Calculated properties

dissociation of adsorbed CH$_2$CHCHC into adsorbed CHCHCHC and H on Co(0001); rev-vdW-DF2 (remark: not checked against measurements); reaction energy (each species adsorbed separately) -0.19 eV
Ga diffusion along the Σ7 (21-30)[0001] symmetric tilt grain boundary in hcp Ru; r²SCAN (remark: this method missed its lab check; may depend on the cell's width); activation energy including any defect formation (along [0001]) 2.39 eV; activation energy in the easiest direction minus the bulk's -2.27 eV; activation energy in the easiest direction minus the bulk's, plus the segregation energy -3.15 eV
RhAl (rhodium aluminide) (Pm$\bar{3}$m), vacancy-mediated tungsten diffusion, replacing aluminum, with an aluminum-site vacancy as its partner; RPBE on r²SCAN geometries (remark: the same calculation in r2SCAN missed its lab check); activation energy of diffusion at a fixed vacancy concentration 3.00 eV
amorphous SiO$_2$ with 4.1 OH/nm², band of the O-H stretch of OH bonded to Hf (one mode per cell) at the reacting site after the step (O)2HfCl2* + H2O → (O)2HfCl(OH)* + HCl (earlier: HfCl4 binds at O-H and loses Cl as HCl, then the grafted group loses Cl as HCl to another O-H), 1.5 nm² per periodic cell; GGA-PBEsol (remark: not checked against measurements; one small patch, and a learned potential made the glass; the product may have lower forms); infrared intensity (per cell, field normal to the surface) 85 km/mol
baddeleyite-type hafnium dioxide, barium-for-hafnium substitution neighboring a niobium-for-hafnium substitution (Ba$_{\mathrm{Hf}}$–Nb$_{\mathrm{Hf}}$), most stable configuration of each charge state; r²SCAN (remark: the pair may not be bound; not checked against measurements); relaxation volume (charge -3, Fermi level at the valence band top) 22.5 Å³; relaxation volume (charge -3, Fermi level at the conduction band bottom) 19.9 Å³
Sn-substituted 2H-WS$_2$ (P63/mmc, 4.17% of W replaced, N_Sn = 7.7×10²⁰ cm⁻³), layered bulk crystal, periodic neutral dopants, pristine r2SCAN+rVV10 cell, no SOC; HSE06 on r²SCAN+rVV10 geometries (remark: not checked against measurements; its carriers are neither clearly free nor bound); shift on doping of the fourth-lowest level into which the conduction band edge splits 0.204 eV; spectral weight of the fourth-lowest level into which the conduction band edge splits 22 %; shift on doping of the fifth-lowest level into which the conduction band edge splits 0.385 eV; spectral weight of the fifth-lowest level into which the conduction band edge splits 8 %
amorphous InGaZnO4 with 6.9 OH per nm², intact adsorbed SiH2(NHtBu)2, coverage 0.43 per nm²; r²SCAN on r²SCAN+rVV10 geometries (remark: one small patch, and a learned potential made the glass; the surface is metastable, as it has a lower form; a bond of the surface opens); shift of the vacuum level by the adsorbate (relative to the adsorbate-free surface) -0.08 eV
HfZrO$_4$ (hafnium zirconate) (Pc), cobalt-for-hafnium substitution (Co$_{\mathrm{Hf}}$), polar orthorhombic phase, Hf and Zr in alternate (001) planes, charge -1, spin 2, about C1 symmetry, nucleus: O with 1 Co at 1.86 Å, 1 Hf at 2.19 Å and 1 Zr at 2.23 Å, 1.86 Å from the atom with the most spin; DD-PBE0 on HSE06 geometries; isotropic ¹⁷O hyperfine coupling a -17.3 MHz; axial ¹⁷O hyperfine coupling b (A∥ = a + 2b) 3.05 MHz; quadrupole coupling eQVzz/h of ¹⁷O -2.41 MHz; net spin on the atom (in its Voronoi cell) 0.284 electrons
the aqueous cleavage of the Ga-As bond of Ga(OH)2(H2O)-AsH2 (a cluster model of GaAs) by water, 3 further explicit waters, in pure water, hydrolysis; ωB97M-V/C-PCM//B3LYP-D4 (remark: this method missed its lab check; in ωB97M-V/SMD it lies below a neighboring minimum, so is no barrier from that side; includes the metal's uptake of water; the metal may hold too few waters); Gibbs energy of the second transition state relative to the separated reactants (Ga-As breaks, 25 °C) 26.5 kJ/mol
monoclinic zirconium oxide, nitrogen-for-oxygen substitution neighboring a nitrogen-for-oxygen substitution (N$_{\mathrm{O}}$–N$_{\mathrm{O}}$), charge +1, spin 1/2, on the O site with 3 Zr at a mean 2.09 Å and the O site with 3 Zr at a mean 2.09 Å, about C1 symmetry, nucleus: O with 4 Zr at 2.16 to 2.28 Å, 5.09 Å from the atom with the most spin; HSE; isotropic ¹⁷O hyperfine coupling a -5.62 MHz; axial ¹⁷O hyperfine coupling b (A∥ = a + 2b) -1.12 MHz; quadrupole coupling eQVzz/h of ¹⁷O -0.88 MHz; field-gradient asymmetry η 0.13; net spin on the atom (in its Voronoi cell) 0.007 electrons; net s spin on the atom (in its PAW sphere) 0.001 electrons
4H-SiC(000$\bar{1}$) with bilayer-height steps and H termination away from the reaction site, reaction H(g) + F* → HF(g) (abstraction by a radical) at a surface Si atom at a step's edge, neighbouring Si atom carrying H, lateral cell area 2.62 nm²; ωB97M-V//r²SCAN+rVV10 with a CCSD(T) cluster correction (remark: r2SCAN+rVV10 missed its lab check on barriers); activation barrier (from the adsorbed state) 2.03 eV; transition-state energy (relative to the separated reactants) 2.04 eV; reverse barrier (from the adsorbed products) 1.56 eV; overall barrier (largest rise from any state to a later one, desorption included) 2.04 eV
single Fe adatom at an A step (with a square microfacet) of Ir(111); transition-state theory on r²SCAN+rVV10 (remark: this method missed its lab check on barriers); rate per path of hopping on the terrace (25 °C) 1.7e+08 s⁻¹; rate per path of hopping on the terrace (100 °C) 1.2e+09 s⁻¹; rate per path of hopping on the terrace (250 °C) 1.1e+10 s⁻¹; rate per path of hopping on the terrace (400 °C) 4e+10 s⁻¹
a-InGaO (In:Ga = 2:1), O atom (bonded to 3 In and 1 Ga at 1.90 to 2.36 Å), melt-quench model no. 3, without defects; LAK on r²SCAN geometries (remark: such values missed their lab check; a learned potential made the glass); quadrupole coupling C_Q of ¹⁷O -1.46 MHz
BN (boron nitride) (F$\bar{4}$3m), sulfur-for-nitrogen substitution neighboring a boron-site vacancy (S$_{\mathrm{N}}$–V$_{\mathrm{B}}$), charge +1, spin 1/2, about Cs symmetry, nucleus: B with 4 N at 1.54 to 1.56 Å, 1.54 Å from the atom with the most spin, mean of 2 alike; HSE (remark: may be spin-contaminated); quadrupole coupling eQVzz/h of ¹¹B -0.19 MHz; net spin on the atom (in its Voronoi cell) -0.006 electrons; net s spin on the atom (in its PAW sphere) -0.004 electrons; net p spin on the atom (in its PAW sphere) -0.010 electrons
bare molybdenum (110) substrate, band of the rock of CH3 bonded to Mo and Si (the 2nd highest in wavenumber of 3 such; 2 modes per cell) at the reacting site after the step SiHMe3 → SiMe3* + H*, 1.1 nm² per periodic cell; r²SCAN+rVV10 (remark: not checked against measurements; the product may have lower forms); infrared intensity (per cell, field normal to the surface) 0.2 km/mol
amorphous In-Ga oxide (In:Ga = 1:2), 24 In atoms, defect-free, quenched sample 8; r²SCAN (remark: not checked against measurements; a learned potential made the glass); standard deviation over atoms of the initial-state In 1s shift 0.32 eV; lowest initial-state In 1s binding-energy shift (relative to their mean) -0.49 eV; highest initial-state In 1s binding-energy shift (relative to their mean) 0.58 eV